## LaCu2GaSi (I4mm)
r2SCAN meta-GGA results
reflectance at a wavelength of 450 nm: 44 %
reflectance at a wavelength of 550 nm: 45 %
reflectance at a wavelength of 633 nm: 51 %
reflectance at a wavelength of 650 nm: 52 %

## ordered Rb0.5K0.5Cl3 (P2/m)
HSE06 hybrid DFT results
theoretical bandgap energy: 3.70 eV

## Cs2Pb2UTe6 (C2/m)
r2SCAN+rVV10 shifted to the HSE06 gap results
theoretical absorption onset relative to the band gap: 0.31 eV
lowest photon energy with direct absorption coefficient α_dir ≥ 10 μm⁻¹: 1.75 eV
optical absorption coefficient for vertical transitions at a wavelength of 589 nm: 24 per μm
η_max of an ideal 0.5 μm thick solar cell (direct transitions only): 24.0 %

## δ-LiAlO2
r2SCAN meta-GGA results
elastic stiffness C11: 350 GPa
elastic stiffness C12: 127 GPa
elastic stiffness C13: 101 GPa
elastic stiffness C33: 227 GPa
elastic stiffness C44: 180 GPa
elastic stiffness C66: 195 GPa